Calculated properties

[r2SCAN+rVV10] TlBiSiS₄ (P2₁/c, no. 14): V/N = 25 Å³/atom